According to DFT-PBEsol, Sr substituting for Rb in RbLuF4 [R-3m] (1 in 4) has a theoretical HOMO-LUMO gap of 0.000 eV.

According to DFT-PBE, CuFeTi2O6 [R3, #146] has a theoretical HOMO-LUMO gap of 0.174 eV.

According to PBE+D3, In5GaP5Sb [P3m1, #156] has a theoretical HOMO-LUMO gap of 0.000 eV.

According to GFN1-xTB (tight binding), a neutral Ge-on-Si antisite defect (GeSi) in SiGe [Imm2, #44] (32 atoms per supercell) has a theoretical HOMO-LUMO gap of 0.000 eV.

At the vdW-DF2 level, a neutral N vacancy (site 4 of 8) in SnGe3Si2N8 [Pm] (28-atom cell) shows a theoretical HOMO-LUMO gap of 0.000 eV.

At the DFT-PBEsol level, a neutral Se-on-Pb antisite (site 3 of 3) in Pb5Sn3Se8 [P2/m] (32-atom cell) shows a theoretical HOMO-LUMO gap of 0.000 eV.

At the DFT-PBEsol level, a neutral P-on-Ga antisite (next to 1 As and 3 P) in In2Ga3P2As3 [Cm] (30-atom cell) (remark: doubtful) shows a theoretical HOMO-LUMO gap of 0.173 eV.

At the DFT-PBE level, an Ir dopant on a Pt site (IrPt) in sperrylite (PtAs2) (on 1 of 8 sublattice sites) shows a theoretical HOMO-LUMO gap of 0.000 eV.

At the r2SCAN+D3(BJ) level, In5As4Sb [Cm, #8] shows a theoretical HOMO-LUMO gap of 0.000 eV.

According to DFT-PBEsol, a neutral missing Hg atom (VHg) (site 2 of 3) in Cd3Hg3Se2Te4 [P3m1, #156] (36 atoms per supercell) has a theoretical HOMO-LUMO gap of 0.000 eV.

According to DFT (LDA), an Al dopant on a Ge site (AlGe) (site 6 of 9) in Ge3Si [P3m1, #156] (on 1 of 27 sublattice sites) has a theoretical HOMO-LUMO gap of 0.000 eV.

At the hybrid DFT (HSE06) level, a neutral C self-interstitial (C_i) in bct C [I4/mmm, #139] (32 atoms per supercell) shows a theoretical HOMO-LUMO gap of 1.498 eV.